Computed values

| Compound | Symmetry | System | Method | Remark | Result |
|---|---|---|---|---|---|
| Ag5 O6 Pb2 | #162 | Sb dopant on a Pb site (Sb(Pb)), 1 of 4 replaced | GGA-PBE | - | average DOS within approximately ±0.4 eV of the Fermi level 0.100 states/eV per atom |
| Fe1 Li1 P1 | #129 | Cr dopant on a Fe site (Cr(Fe)), 25% Cr-doped | DFT-LDA | - | average DOS within approximately ±0.4 eV of the Fermi level 0.684 states/eV per atom; near-E_F spin polarization -22.87 %; net magnetic moment of the simulation cell (spin only) 1.536 μB; max. atomic spin moment m_s 0.520 μB |
| Ag5 Au1 In2 | #21 | - | GGA-PBEsol | - | average DOS within approximately ±0.4 eV of the Fermi level 0.285 states/eV per atom; Au3In–Ag3In mixing energy (I4/mmm endmembers as reference) -14.57 meV/atom |
| C4 Nb3 W1 | #221 | neutral Nb-on-W antisite defect (Nb(W)), supercell of 32 atoms | GGA-PBEsol | - | average DOS within approximately ±0.4 eV of the Fermi level 0.381 states/eV per atom |
| As2 Mg1 Sn1 | #160 | Cu dopant on a Mg site (Cu(Mg)), 1 of 7 replaced | GGA-PBEsol | - | average DOS within approximately ±0.4 eV of the Fermi level 0.209 states/eV per atom |
| MgHf2Zr | Pmm2 | - | GGA-PBEsol | - | average DOS within approximately ±0.4 eV of the Fermi level 1.032 states/eV per atom |
| Co3 Fe1 Zr2 | #166 | Na dopant on a Zr site (Na(Zr)), 25% Na-doped | GGA-PBEsol | - | average DOS within approximately ±0.4 eV of the Fermi level 1.105 states/eV per atom; near-E_F spin polarization -33.53 %; net magnetic moment of the simulation cell (spin only) 8.269 μB; max. atomic spin moment m_s 2.206 μB |
| N7 V6 W1 | #148 | - | r2SCAN+SOC | - | average DOS within approximately ±0.4 eV of the Fermi level 0.670 states/eV per atom |
| Mo2 Re1 S8 Ti1 | #25 | - | PBE+D3(BJ) | - | average DOS within approximately ±0.4 eV of the Fermi level 0.444 states/eV per atom |
| C1 Hf1 N1 Ta1 | #160 | neutral C-on-N antisite defect (C(N)), supercell of 28 atoms | GGA-PBEsol | - | average DOS within approximately ±0.4 eV of the Fermi level 0.275 states/eV per atom |
| Ba2 Cu3 O8 Y1 | #123 | - | DFT-LDA | - | average DOS within approximately ±0.4 eV of the Fermi level 0.515 states/eV per atom |
| B1 GeC | - | B dopant on a C site (B(C)), 1 of 16 replaced | r²SCAN | - | average DOS within approximately ±0.4 eV of the Fermi level 0.327 states/eV per atom |
| C15 HfZn2 | #227 | Sc dopant on a Hf site (Sc(Hf)), 1 of 8 replaced | DFT-LDA | doubtful | average DOS within approximately ±0.4 eV of the Fermi level 0.911 states/eV per atom |
| N6 Nb3 Ta2 Ti1 | #156 | - | GGA-PBEsol | - | average DOS within approximately ±0.4 eV of the Fermi level 0.301 states/eV per atom |
| fcc Pd | - | Ir substitutional (Ir(Pd)), 1 of 27 replaced | LAK | doubtful | average DOS within approximately ±0.4 eV of the Fermi level 1.470 states/eV per atom |
| Ge1 Si2 Sn1 | #187 | Sb dopant on a Sn site (Sb(Sn)), 1 of 8 replaced | r²SCAN | - | average DOS within approximately ±0.4 eV of the Fermi level 0.140 states/eV per atom |
| TaNb4N5 | P-6m2 | neutral Nb vacancy (site 1 of 2), 40-atom cell | r²SCAN | - | average DOS within approximately ±0.4 eV of the Fermi level 0.200 states/eV per atom |
| tetragonal perovskite SrRuO3 | #140 | N dopant on an O site (N(O)) (6-fold site), 16.7% N-doped | DFT-LDA | - | average DOS within approximately ±0.4 eV of the Fermi level 0.522 states/eV per atom; net magnetic moment of the simulation cell (spin only) 0.016 μB; max. atomic spin moment m_s 0.004 μB; near-E_F spin polarization -17.50 % |
| Ba1 Mg4 Si3 | #123 | - | PBE+D4 | - | average DOS within approximately ±0.4 eV of the Fermi level 0.170 states/eV per atom |
| Mo1 Nb1 S8 W2 | #156 | Bi dopant on a W site (Bi(W)) (site 1 of 2), 1 of 6 replaced | DFT-LDA | doubtful | average DOS within approximately ±0.4 eV of the Fermi level 0.270 states/eV per atom |
| La1 Ni2 Si1 | #166 | neutral missing La atom (v(La)), supercell of 32 atoms | r²SCAN | - | average DOS within approximately ±0.4 eV of the Fermi level 0.648 states/eV per atom |
| Ir1 O4 Ti1 | #65 | N dopant on an O site (N(O)) (next to 2 Ir and 1 Ti), 1 of 16 replaced | r²SCAN | - | average DOS within approximately ±0.4 eV of the Fermi level 0.339 states/eV per atom |
| gray antimony (Sb) | - | - | GGA-PBEsol | - | average DOS within approximately ±0.4 eV of the Fermi level 0.190 states/eV per atom |
| Mo1 N5 W4 | #187 | neutral missing N atom (v(N)) (site 3 of 3), supercell of 40 atoms | GGA-PBEsol | - | average DOS within approximately ±0.4 eV of the Fermi level 0.477 states/eV per atom |